Simulation summary

With r²SCAN+rVV10, we obtain for the antipolar Pbca phase of Hf0.5Zr0.5O2 with 12.5% of the cations replaced by Y, another 6.25% by Ti and 3.12% of the O atoms removed for charge compensation (no applied stress, one SQS realization with cell contents Hf13Zr13Y4Ti2O62) an effective coordination number of Y of 6.6, a mean bond length of Y of 2.264 Å, an effective coordination number of Hf of 6.7, a mean bond length of Hf of 2.131 Å, an effective coordination number of Zr of 6.5 and a mean bond length of Zr of 2.140 Å.

With r²SCAN+rVV10, we obtain for Y/Nb co-doped tetragonal Hf0.5Zr0.5O2 (P42/nmc) with 12.5% Y and 12.5% Nb on the cation sites (no applied stress, one SQS realization with cell contents Hf12Zr12Y4Nb4O64) an effective coordination number of Y of 7.8, a mean bond length of Y of 2.312 Å, an effective coordination number of Hf of 6.8, a mean bond length of Hf of 2.145 Å, an effective coordination number of Zr of 6.7 and a mean bond length of Zr of 2.150 Å.

With r²SCAN+rVV10, we obtain for the polar Pca2₁ phase of Hf0.5Zr0.5O2 with 18.8 cat.% Y and compensating vacancies on 4.69% of O sites (no applied stress, one SQS realization with cell contents Hf13Zr13Y6O61) (remark: the polar phase is strongly distorted; a more distorted form of the stress-free polar phase is lower) an effective coordination number of Y of 6.6, a mean bond length of Y of 2.275 Å, an effective coordination number of Hf of 6.4, a mean bond length of Hf of 2.122 Å, an effective coordination number of Zr of 6.5 and a mean bond length of Zr of 2.142 Å.

With r²SCAN+rVV10, we obtain for polar orthorhombic (Pca21) ZrO2 with Y on 6.25% of the cation sites and compensating vacancies on 1.56% of the O sites (clamped to the polar phase's (111) plane at +2% biaxial strain, in its own lowest orientation, one quasi-random Zr30Y2O63 cell) an effective coordination number of Y of 6.4, a mean bond length of Y of 2.278 Å, an effective coordination number of Zr of 6.5, a mean bond length of Zr of 2.151 Å, an effective coordination number of O of 3.3 and a mean bond length of O of 2.157 Å.

With r²SCAN+rVV10, we obtain for ZrO2 in the antipolar Pbca structure, dual-substituted on the cation sublattice with 6.25% Y and 6.25% Ta (epitaxially strained to the (001) plane of the polar phase at -2% biaxial strain, in its own lowest-energy orientation, single Zr28Y2Ta2O64 SQS) an effective coordination number of Y of 6.8, a mean bond length of Y of 2.267 Å, an effective coordination number of Zr of 6.8, a mean bond length of Zr of 2.149 Å, an effective coordination number of Ta of 6.7 and a mean bond length of Ta of 2.053 Å.

Calculations on Y-substituted Pbca Hf0.5Zr0.5O2 (antipolar orthorhombic), Y/(all cations) = 6.25%, compensating O vacancy site fraction = 1.56% (epitaxially strained to the (111) plane of the polar phase at -1% biaxial strain, in its own lowest-energy orientation, single Hf15Zr15Y2O63 SQS) with r²SCAN+rVV10 yield an effective coordination number of Y of 6.4, a mean bond length of Y of 2.246 Å, an effective coordination number of Hf of 6.8, a mean bond length of Hf of 2.127 Å, an effective coordination number of Zr of 6.7 and a mean bond length of Zr of 2.139 Å.

With r²SCAN+rVV10, we obtain for polar orthorhombic (Pca21) HfO2 with Y on 18.8% of the cation sites and compensating vacancies on 4.69% of the O sites (stress-free, one quasi-random Hf26Y6O61 cell) (remark: the polar phase is strongly distorted) an effective coordination number of Y of 7.0, a mean bond length of Y of 2.299 Å, an effective coordination number of Hf of 6.5, a mean bond length of Hf of 2.127 Å, an effective coordination number of O of 3.4 and a mean bond length of O of 2.149 Å.

With r²SCAN+rVV10, we obtain for polar orthorhombic (Pca21) HfO2 with Y on 6.25% of the cation sites and compensating vacancies on 1.56% of the O sites ((001) film at -2% biaxial strain, one quasi-random Hf30Y2O63 cell) an effective coordination number of Y of 6.3, a mean bond length of Y of 2.237 Å, an effective coordination number of Hf of 6.7, a mean bond length of Hf of 2.114 Å, an effective coordination number of O of 3.4 and a mean bond length of O of 2.117 Å.

Calculations on tetragonal (P42/nmc) ZrO2:Y with Y at a cation-site fraction of 12.5% and compensating V_O at an O-site fraction of 3.12% (epitaxially strained to the (111) plane of the polar phase at 0% biaxial strain, in its own lowest-energy orientation, single Zr28Y4O62 SQS) with r²SCAN+rVV10 (remark: the tetragonal cell is distorted, and is tetragonal only on average) yield an effective coordination number of Y of 7.8, a mean bond length of Y of 2.341 Å, an effective coordination number of Zr of 6.7, a mean bond length of Zr of 2.154 Å, an effective coordination number of O of 3.5 and a mean bond length of O of 2.173 Å.

Calculations on tetragonal (P42/nmc) Hf0.5Zr0.5O2 with Y on 12.5% of the cation sites and compensating vacancies on 3.12% of the O sites (clamped to the polar phase's (001) plane at +2% biaxial strain, in its own lowest orientation, one quasi-random Hf14Zr14Y4O62 cell) with r²SCAN+rVV10 (remark: the tetragonal cell is distorted, and is tetragonal only on average) yield an effective coordination number of Y of 7.6, a mean bond length of Y of 2.351 Å, an effective coordination number of Hf of 6.1, a mean bond length of Hf of 2.126 Å, an effective coordination number of Zr of 6.3 and a mean bond length of Zr of 2.146 Å.

With r²SCAN+rVV10, we obtain for polar orthorhombic (space group No. 29) HfO2 co-substituted with Y (3.12% of cation sites) and Sc (3.12% of cation sites) plus compensating O-site vacancies (1.56% of O sites) (no applied stress, one SQS realization with cell contents Hf30YScO63) an effective coordination number of Y of 6.7, a mean bond length of Y of 2.259 Å, an effective coordination number of Hf of 6.7, a mean bond length of Hf of 2.129 Å, an effective coordination number of Sc of 5.8 and a mean bond length of Sc of 2.115 Å.

With r²SCAN+rVV10, we obtain for rutile TiO2 with 2 Y_Ti and 2 H_i per 8-f.u. cell (lowest arrangement found, stress-free, space group Ima2) (remark: not checked against measurements) an effective coordination number of Y of 6, a largest displacement of Y from its ideal site of 0.00 Å, a largest displacement of O from its ideal site of 0.22 Å, a mean bond length of H of 0.972 Å, a shortest bond of H of 0.972 Å and an effective coordination number of H of 1.

Calculations on polar orthorhombic (space group No. 29) ZrO2 co-substituted with Y (6.25% of cation sites) and Ga (6.25% of cation sites) plus compensating O-site vacancies (3.12% of O sites) (no applied stress, one SQS realization with cell contents Zr28Y2Ga2O62) with r²SCAN+rVV10 yield an effective coordination number of Y of 6.8, a mean bond length of Y of 2.282 Å, an effective coordination number of Zr of 6.5, a mean bond length of Zr of 2.136 Å, an effective coordination number of Ga of 5.0 and a mean bond length of Ga of 1.968 Å.

Calculations on rutile TiO2 with 1 Y_Ti and 1 H_i per 8-f.u. cell (lowest-energy configuration found, zero stress, space group P1) with r²SCAN+rVV10 (remark: not checked against measurements) yield an effective coordination number of Y of 6, a largest displacement of Y from its ideal site of 0.08 Å, a largest displacement of O from its ideal site of 0.32 Å, a mean bond length of H of 0.978 Å, a shortest bond of H of 0.978 Å and an effective coordination number of H of 1.

Calculations on t-ZrO2 (space group P42/nmc) with 6.25% Y on cation sites, 1.56% compensating V_O and 1.56% uncompensated V_O, each per O site (no applied stress, one SQS realization with cell contents Zr30Y2O62) with r²SCAN+rVV10 yield an effective coordination number of Y of 7.8, a mean bond length of Y of 2.317 Å, an effective coordination number of Zr of 6.7, a mean bond length of Zr of 2.157 Å, an effective coordination number of O of 3.4 and a mean bond length of O of 2.165 Å.